Relaxed structures from a DFT study of Pt on Si's site in SiC (P63mc); 4H polytype, on the hexagonal site of Si

They can include metastable forms, forms that only their symmetry keeps from distorting, and reference structures, such as a clean host or a free molecule. Many lattices were held, and may come from another functional. Learned potentials proposed many of the starting structures, and made any amorphous part.

A supercell with the defect (80 C, 1 Pt and 79 Si atoms, charge -1, net moment 3 μB), relaxed in HSE06:
160
Lattice="-6.1558 10.6622 0 7.6948 -2.6655 -10.0772 -12.3116 -5.3311 0" pbc="T T T"
Si -4.621 2.663 -10.059
Si -1.535 2.664 -10.057
Si -3.077 5.334 -10.057
C -6.157 -5.33 -8.191
C -3.076 -5.331 -8.192
C -7.695 -2.665 -8.189
C -4.616 -2.662 -8.191
C -1.537 -2.664 -8.19
C 1.539 -2.663 -8.186
C 4.616 -2.665 -8.191
C -9.235 0 -8.187
C -6.162 0.001 -8.193
C -3.075 0.005 -8.194
C 0.001 0.001 -8.185
C 3.074 0.002 -8.193
C -10.774 2.665 -8.19
C -7.698 2.661 -8.193
C -4.631 2.658 -8.164
C -1.524 2.66 -8.161
C 1.542 2.665 -8.184
C -6.151 5.333 -8.194
C -3.076 5.347 -8.162
C 0 5.332 -8.186
Si -4.617 -6.22 -7.559
Si -6.156 -3.552 -7.558
Si -3.077 -3.553 -7.56
Si 0 -3.555 -7.559
Si -7.695 -0.889 -7.558
Si -4.618 -0.879 -7.568
Si -1.541 -0.887 -7.558
Si 1.536 -0.889 -7.557
Si 4.61 -0.891 -7.567
Si -9.236 1.778 -7.558
Si -3.078 1.78 -7.554
Si 3.079 1.777 -7.557
Si -7.688 4.438 -7.569
Si -4.615 4.442 -7.554
Si -1.539 4.443 -7.552
Si 1.538 4.443 -7.557
Si -0.003 7.109 -7.558
Si -6.162 1.774 -7.549
Si 0.005 1.775 -7.545
Si -3.079 7.114 -7.546
C -7.712 -6.227 -5.687
C -9.234 -3.555 -5.662
C -6.158 -3.552 -5.669
C -3.077 -3.552 -5.67
C -10.773 -0.888 -5.66
C -7.696 -0.889 -5.662
C -4.618 -0.87 -5.688
C -1.542 -0.888 -5.662
C 1.532 -0.889 -5.662
C -12.314 1.779 -5.662
C -9.236 1.778 -5.662
C -6.161 1.775 -5.658
C -3.076 1.781 -5.658
C 0.004 1.775 -5.652
C -10.774 4.441 -5.669
C -7.68 4.434 -5.687
C -4.615 4.443 -5.659
C -1.536 4.445 -5.656
C -6.158 7.107 -5.663
C -3.082 7.111 -5.654
Si -6.167 -5.336 -5.052
Si -4.616 -2.651 -5.054
Si -9.223 5.327 -5.054
Si -10.77 -2.665 -5.035
Si -7.691 -2.667 -5.036
Si -1.543 -2.666 -5.037
Si -12.31 0.004 -5.036
Si -9.232 0.002 -5.037
Si -6.155 0.001 -5.038
Si -3.08 0.004 -5.038
Si -0.004 -0.001 -5.035
Si 3.075 -0.002 -5.039
Si -10.773 2.672 -5.036
Si -7.694 2.668 -5.038
Si -4.618 2.666 -5.039
Si -1.537 2.668 -5.036
Si -6.154 5.329 -5.039
Si -3.077 5.332 -5.037
Si -4.62 7.997 -5.036
Si -1.543 8 -5.036
C -4.613 -2.485 -3.218
C -12.47 5.239 -3.216
C -9.076 5.244 -3.218
C -9.264 -5.332 -3.15
C -10.774 -2.665 -3.146
C -7.698 -2.665 -3.148
C -12.307 0.001 -3.147
C -9.234 -0.001 -3.148
C -6.165 0.015 -3.149
C -3.066 0.024 -3.149
C -0.009 0 -3.146
C -13.865 2.642 -3.147
C -7.685 2.65 -3.149
C -10.773 2.663 -3.148
C -4.615 2.665 -3.148
C -1.533 2.674 -3.147
C -6.128 5.331 -3.149
C -3.072 5.324 -3.147
C -7.693 7.998 -3.149
C -4.62 7.995 -3.147
Si -10.784 -4.444 -2.521
Si -7.711 -4.449 -2.522
Si -12.308 -1.772 -2.52
Si -9.23 -1.778 -2.52
Si -6.157 -1.766 -2.519
Si -3.073 -1.761 -2.522
Si -13.852 0.88 -2.52
Si -10.77 0.892 -2.521
Si -7.693 0.889 -2.519
Si -4.617 0.889 -2.522
Si -1.538 0.899 -2.52
Si -12.323 3.544 -2.521
Si -9.225 3.548 -2.52
Si -15.392 3.553 -2.523
Si -6.154 3.555 -2.522
Si -3.077 3.552 -2.521
Pt -10.775 6.219 -2.533
Si -7.677 6.216 -2.521
Si -4.605 6.218 -2.52
Si -6.159 8.884 -2.52
C -10.775 -4.443 -0.623
C -12.309 -1.775 -0.623
C -9.231 -1.777 -0.623
C -6.152 -1.773 -0.622
C -13.85 0.886 -0.623
C -10.77 0.891 -0.624
C -7.693 0.889 -0.622
C -4.616 0.889 -0.624
C -1.538 0.891 -0.623
C -15.391 3.553 -0.626
C -12.315 3.553 -0.622
C -9.228 3.555 -0.622
C -6.155 3.555 -0.624
C -3.077 3.554 -0.623
C -13.854 6.216 -0.623
C -7.69 6.218 -0.621
C -4.613 6.219 -0.622
C -9.233 8.888 -0.623
C -6.156 8.885 -0.622
C -10.771 6.221 -0.441
Si -10.771 -2.666 -0.003
Si -7.688 -2.669 -0.007
Si -12.31 0.002 -0.002
Si -9.232 0 -0.003
Si -6.155 -0.002 -0.002
Si -3.079 -0.003 -0.004
Si -0.002 -0.001 -0.002
Si -13.852 2.666 -0.005
Si -10.771 2.673 -0.007
Si -7.696 2.667 -0.002
Si -4.619 2.665 -0.005
Si -1.538 2.666 -0.002
Si -15.39 5.329 -0.005
Si -6.156 5.331 -0.001
Si -3.077 5.33 -0.002
Si -7.7 7.993 -0.004
Si -4.618 7.996 -0.002

A supercell with the defect (80 C, 1 Pt and 79 Si atoms, charge -1, net moment 1 μB), relaxed in HSE06:
160
Lattice="-6.1558 10.6622 0 7.6948 -2.6655 -10.0772 -12.3116 -5.3311 0" pbc="T T T"
Si -4.621 2.661 -10.06
Si -1.535 2.662 -10.058
Si -3.077 5.329 -10.062
C -6.157 -5.33 -8.19
C -3.076 -5.331 -8.191
C -7.695 -2.666 -8.19
C -4.616 -2.662 -8.191
C -1.537 -2.664 -8.191
C 1.54 -2.664 -8.186
C 4.616 -2.666 -8.192
C -9.235 0 -8.187
C -6.162 0.001 -8.193
C -3.075 0.005 -8.194
C 0.002 0 -8.185
C 3.075 0.002 -8.193
C -10.774 2.666 -8.189
C -7.698 2.662 -8.193
C -4.631 2.657 -8.164
C -1.524 2.66 -8.162
C 1.542 2.665 -8.184
C -6.151 5.333 -8.194
C -3.076 5.345 -8.166
C 0 5.332 -8.187
Si -4.617 -6.22 -7.557
Si -6.156 -3.552 -7.558
Si -3.077 -3.552 -7.56
Si 0 -3.555 -7.559
Si -7.696 -0.889 -7.558
Si -4.618 -0.878 -7.569
Si -1.541 -0.887 -7.559
Si 1.537 -0.889 -7.557
Si 4.61 -0.891 -7.566
Si -9.236 1.778 -7.557
Si -3.078 1.78 -7.554
Si 3.079 1.776 -7.557
Si -7.688 4.438 -7.567
Si -4.616 4.441 -7.555
Si -1.539 4.443 -7.553
Si 1.537 4.442 -7.557
Si -0.003 7.109 -7.557
Si -6.163 1.774 -7.549
Si 0.005 1.774 -7.546
Si -3.079 7.112 -7.548
C -7.711 -6.227 -5.685
C -9.234 -3.555 -5.662
C -6.159 -3.551 -5.669
C -3.076 -3.551 -5.67
C -10.773 -0.888 -5.661
C -7.697 -0.889 -5.662
C -4.619 -0.869 -5.69
C -1.542 -0.887 -5.663
C 1.533 -0.889 -5.662
C -12.314 1.779 -5.661
C -9.237 1.778 -5.662
C -6.162 1.775 -5.658
C -3.076 1.781 -5.659
C 0.004 1.775 -5.652
C -10.774 4.442 -5.667
C -7.681 4.435 -5.686
C -4.615 4.443 -5.66
C -1.536 4.445 -5.657
C -6.158 7.107 -5.663
C -3.082 7.11 -5.656
Si -4.616 -2.651 -5.056
Si -6.166 -5.333 -5.049
Si -10.77 -2.665 -5.035
Si -7.692 -2.667 -5.036
Si -1.543 -2.666 -5.038
Si -12.31 0.004 -5.037
Si -9.232 0.002 -5.037
Si -6.155 0.001 -5.039
Si -3.081 0.004 -5.039
Si -0.003 -0.001 -5.035
Si 3.075 -0.002 -5.039
Si -10.774 2.672 -5.036
Si -7.695 2.669 -5.038
Si -4.618 2.666 -5.039
Si -1.537 2.668 -5.037
Si -9.224 5.33 -5.05
Si -6.154 5.33 -5.039
Si -3.077 5.332 -5.037
Si -4.62 7.997 -5.036
Si -1.542 8 -5.036
C -4.613 -2.482 -3.22
C -12.473 5.241 -3.21
C -9.073 5.245 -3.212
C -7.692 7.999 -3.15
C -9.265 -5.332 -3.15
C -10.774 -2.665 -3.146
C -7.7 -2.665 -3.149
C -12.307 0.001 -3.148
C -9.235 0 -3.148
C -6.165 0.016 -3.15
C -3.066 0.025 -3.15
C -0.009 0 -3.147
C -13.865 2.642 -3.147
C -10.773 2.665 -3.148
C -7.685 2.65 -3.149
C -4.615 2.665 -3.149
C -1.533 2.674 -3.147
C -6.127 5.331 -3.149
C -3.072 5.324 -3.148
C -4.619 7.995 -3.147
Pt -10.775 6.221 -2.557
Si -10.785 -4.443 -2.521
Si -7.714 -4.447 -2.52
Si -12.308 -1.772 -2.52
Si -9.231 -1.777 -2.52
Si -6.158 -1.767 -2.521
Si -3.072 -1.761 -2.524
Si -13.852 0.88 -2.52
Si -10.77 0.893 -2.521
Si -7.694 0.889 -2.519
Si -4.617 0.889 -2.523
Si -1.538 0.9 -2.52
Si -12.323 3.544 -2.519
Si -9.225 3.548 -2.518
Si -15.392 3.553 -2.523
Si -6.154 3.555 -2.522
Si -3.077 3.552 -2.521
Si -7.674 6.218 -2.519
Si -4.605 6.218 -2.521
Si -6.159 8.885 -2.52
C -10.775 -4.442 -0.623
C -12.309 -1.776 -0.623
C -9.231 -1.777 -0.623
C -6.152 -1.775 -0.624
C -13.85 0.886 -0.623
C -10.77 0.89 -0.624
C -7.693 0.888 -0.622
C -4.616 0.889 -0.624
C -1.538 0.891 -0.623
C -15.391 3.553 -0.626
C -12.315 3.551 -0.621
C -9.227 3.553 -0.621
C -6.154 3.554 -0.624
C -3.077 3.553 -0.624
C -13.854 6.216 -0.622
C -7.689 6.217 -0.62
C -4.613 6.219 -0.622
C -9.233 8.887 -0.625
C -6.156 8.885 -0.622
C -10.771 6.215 -0.448
Si -10.771 -2.666 -0.003
Si -7.688 -2.669 -0.007
Si -12.31 0.001 -0.003
Si -9.232 0 -0.003
Si -6.155 -0.004 -0.002
Si -3.079 -0.004 -0.005
Si -0.002 -0.001 -0.002
Si -13.853 2.665 -0.005
Si -10.771 2.672 -0.007
Si -7.695 2.665 -0.001
Si -4.619 2.664 -0.005
Si -1.538 2.666 -0.002
Si -15.391 5.329 -0.005
Si -6.156 5.33 -0.001
Si -3.078 5.33 -0.002
Si -7.7 7.993 -0.004
Si -4.618 7.996 -0.002
